crystal; symmetry; case; theory; remark; magnetic moment per atom [Bohr magnetons per atom]
Pb2MnZnO2SeS; P3m1; -; r²SCAN; -; 0.6
tetragonal Cr2Sc2Ca3As2O5; No. 139; -; GGA-PBEsol; -; 0.0
trigonal Al3Mn4Hf2; No. 164; at the lattice parameters of Ti2Mn4Al3; SCAN; -; 0.3
rhombohedral CoFe6; No. 166; under 1.5 GPa pressure; HSEsol; -; 2.6
trigonal BiInCuCo3; No. 156; -; GGA-PBEsol; -; 0.2
orthorhombic IrAsO2F6; No. 65; -; MS1; -; 0.2
cubic TiCu; No. 221; at the lattice parameters of CuZr; DFT-LDA; doubtful; 0.4
tetragonal FeSbO4; No. 109; +2.4% (001) biaxial strain, out-of-plane dimension fixed; HSE; -; 0.0